Computed values

Compound & Case & Theory & Remark & Result \\
\hline
amorphous Ga$_2$O$_3$ containing an O_i defect & peroxide dumbbell when relaxed at charge 0, O–Ga bonds of 1.89/2.02 Å at one end and 1.88/2.05 Å at the other, ε$_F$ at CBM, vs. ½O$_2$ & r²SCAN & a learned potential made the glass; not checked against measurements, and a related check on crystals missed; one site in one model & E$_f$ (q = 0) 1.39 eV; E$_f$ (q = -2) -1.58 eV \\
chain-C6 adsorbed on Si-terminated MnP-type RhSi(011) (axes b < a < c) & chain-C6: a chain of bare carbon atoms & RPBE//rev-vdW-DF2 & the same calculation in rev-vdW-DF2 missed its lab check & ΔE$_{form}$ (ref. CH$_4$(g) and H$_2$(g)) 13.45 eV \\
Rh(cyclo[CH2CH2CHCHCH2CHCHCH])Cp adsorbed on Rh(211) & - & rev-vdW-DF2 & this method missed its lab check; some starts fell apart, so it may be short-lived & formation energy relative to Rh(s), CH$_4$(g) and H$_2$(g) 10.11 eV \\
Mo(N(CH$_3$)$_2$) moiety bound to the (321) face of elemental molybdenum & - & rev-vdW-DF2 & this method missed its lab check & formation energy referenced to solid Mo and gas-phase CH$_4$, NH$_3$ and H$_2$ 0.92 eV \\